| Compound | Space group | Case | Functional | Remark | Result |
|---|---|---|---|---|---|
| beta-V2O5 | - | vanadium self-interstitial | r2SCAN+rVV10 with HSE06 band edges | - | unpaired-electron count n_unp at a net charge of +5 0.00; unpaired-electron count n_unp at a net charge of +4 1; unpaired-electron count n_unp at a net charge of +3 0.00; unpaired-electron count n_unp at a net charge of +2 3 |
| titanite-type CaGe2O5 | C2/c | point defect Vac_Ge, site 4e at 0 0.69 0.25 | r2SCAN with HSE06 band edges | further charges may be stable | unpaired-electron count n_unp at a net charge of -4 0.00 |
| Mg4Se3S | Pmn21 | point defect N_S | r2SCAN+rVV10 with HSE06 band edges | - | unpaired-electron count n_unp at a net charge of 0 1; unpaired-electron count n_unp at a net charge of -1 0.00 |
| Bi2Si3O9 | P63/m | point defect Vac_O, site 6h at 0.06 0.81 0.25 | r2SCAN with HSE06 band edges | further charges may be stable | unpaired-electron count n_unp at a net charge of +2 0.00; unpaired-electron count n_unp at a net charge of 0 0.00; unpaired-electron count n_unp at a net charge of -1 1 |
| W2MoSe6 (tungsten molybdenum selenide) | P-6m2 | point defect H_i | r2SCAN+rVV10 with HSE06 band edges | - | unpaired-electron count n_unp at a net charge of +1 0.00; unpaired-electron count n_unp at a net charge of 0 1; unpaired-electron count n_unp at a net charge of -1 0.00 |
| Pa3Rh3Sb4 (protactinium rhodium antimonide) | I-43d | point defect Vac_Sb | r2SCAN with HSE06 band edges | - | unpaired-electron count n_unp at a net charge of +2 1 |
| Mg4Te3S | Pmn21 | point defect Li_Mg, site 4b at 0.23 0.68 0.0 | r2SCAN+rVV10 with HSE06 band edges | further charges may be stable | unpaired-electron count n_unp at a net charge of 0 1; unpaired-electron count n_unp at a net charge of -1 0.00 |
| YP5O14 | C2/c | point defect O_i | r2SCAN with HSE06 band edges | - | unpaired-electron count n_unp at a net charge of +2 0.00; unpaired-electron count n_unp at a net charge of +1 1; unpaired-electron count n_unp at a net charge of 0 0.00; unpaired-electron count n_unp at a net charge of -1 1; unpaired-electron count n_unp at a net charge of -2 0.00 |
| SrCuSb (strontium copper antimonide) | P63/mmc | point defect Cu_i | r2SCAN+rVV10 with HSE06 band edges | - | unpaired-electron count n_unp at a net charge of +1 0.00; unpaired-electron count n_unp at a net charge of 0 1 |
| GaTeCl | Pnnm | point defect Te_Ga | r2SCAN+rVV10 with HSE06 band edges | further charges may be stable | unpaired-electron count n_unp at a net charge of +3 0.00; unpaired-electron count n_unp at a net charge of +1 0.00; unpaired-electron count n_unp at a net charge of 0 1; unpaired-electron count n_unp at a net charge of -1 0.00; unpaired-electron count n_unp at a net charge of -2 1; unpaired-electron count n_unp at a net charge of -3 0.00 |
| RbAuBr4 | P21/c | interstitial Br | r2SCAN+rVV10 with HSE06 band edges | - | unpaired-electron count n_unp at a net charge of +1 0.00; unpaired-electron count n_unp at a net charge of 0 1; unpaired-electron count n_unp at a net charge of -1 0.00 |
| LiTlHPO3 | C2 | point defect Vac_P | r2SCAN+rVV10 with HSE06 band edges | - | unpaired-electron count n_unp at a net charge of +1 2; unpaired-electron count n_unp at a net charge of 0 1; unpaired-electron count n_unp at a net charge of -1 0.00; unpaired-electron count n_unp at a net charge of -2 1; unpaired-electron count n_unp at a net charge of -3 0.00 |
| Hf3ZrO8 (hafnium zirconium oxide) | P-1 | point defect Vac_Zr | r2SCAN with HSE06 band edges | further charges may be stable | unpaired-electron count n_unp at a net charge of +1 1; unpaired-electron count n_unp at a net charge of 0 0.00; unpaired-electron count n_unp at a net charge of -3 1; unpaired-electron count n_unp at a net charge of -4 0.00 |
| monoclinic HfO2 | - | point defect Vac_O, site 4e at 0.43 0.17 0.66 | r2SCAN with HSE06 band edges | further charges may be stable | unpaired-electron count n_unp at a net charge of +2 0.00; unpaired-electron count n_unp at a net charge of +1 1; unpaired-electron count n_unp at a net charge of 0 0.00; unpaired-electron count n_unp at a net charge of -1 1; unpaired-electron count n_unp at a net charge of -2 0.00 |
| Cs3Bi2Br9 (cesium bismuth bromide) | P-3m1 | point defect Co_Bi | r2SCAN+rVV10 with HSE06 band edges | further charges may be stable | unpaired-electron count n_unp at a net charge of -1 3 |
| Ca3AlP3 (calcium aluminum phosphide) | Pnma | point defect Si_Al | r2SCAN with HSE06 band edges | further charges may be stable | unpaired-electron count n_unp at a net charge of +1 0.00; unpaired-electron count n_unp at a net charge of 0 1 |
| Ga5As3S3 | Pmm2 | Mg on Ga's site, site 2g at 0 0.35 0.03 | r2SCAN with HSE06 band edges | further charges may be stable | unpaired-electron count n_unp at a net charge of 0 1; unpaired-electron count n_unp at a net charge of -1 0.00 |
| zinc-blende GeSi | F-43m | point defect Ni_Si | r2SCAN with HSE06 band edges | further charges may be stable | unpaired-electron count n_unp at a net charge of -1 1 |
| CuZn2GaS4 | I-42m | Si on Ga's site | r2SCAN with HSE06 band edges | - | unpaired-electron count n_unp at a net charge of +1 0.00; unpaired-electron count n_unp at a net charge of 0 1; unpaired-electron count n_unp at a net charge of -1 0.00 |
| ScOCl | Pmmn | point defect Sc_i | r2SCAN+rVV10 with HSE06 band edges | further charges may be stable | unpaired-electron count n_unp at a net charge of +3 0.00; unpaired-electron count n_unp at a net charge of +2 1; unpaired-electron count n_unp at a net charge of +1 2 |
| MgZn7O8 (magnesium zinc oxide) | P3m1 | point defect N_O, site 1b at 1/3 2/3 0.88 | r2SCAN with HSE06 band edges | further charges may be stable | unpaired-electron count n_unp at a net charge of 0 1; unpaired-electron count n_unp at a net charge of -1 0.00 |
| YWN3 | P21/m | Mg on Y's site | r2SCAN with HSE06 band edges | - | unpaired-electron count n_unp at a net charge of +3 2; unpaired-electron count n_unp at a net charge of -1 0.00 |
| Ba2Zr7O16 (barium zirconium oxide) | R-3 | point defect Vac_Zr, site 18f at 0.0 0.37 0.88 | r2SCAN with HSE06 band edges | - | unpaired-electron count n_unp at a net charge of -4 0.00 |
| BaSi7N10 | Pc | point defect Vac_N, site 2a at 0.22 0.16 0.34 | r2SCAN with HSE06 band edges | further charges may be stable | unpaired-electron count n_unp at a net charge of -3 0.00 |